Calculated properties

Within PBE, As substituting for Si (As_Si) (next to 4 Si) in Ge3Si5 (P-43m) (substituted fraction x = 1/40) is found to have a substitution energy of 0.52 eV. Al substituting for Sn (Al_Sn) in C4Si3Sn (P-43m) (substituted fraction x = 1/8) was studied in MACE-MPA-0 (machine-learned potential), where its substitution energy equals -2.54 eV. S substituting for C (S_C) in CN4Nb4W (P3m1) (substituted fraction x = 1/4) was studied in PBEsol, where its substitution energy equals -0.31 eV. Within PBE+D3(BJ), I substituting for S (I_S) (site 3 of 3) in S3SeSn2 (P3m1) (substituted fraction x = 1/12) is found to have a substitution energy of 0.34 eV.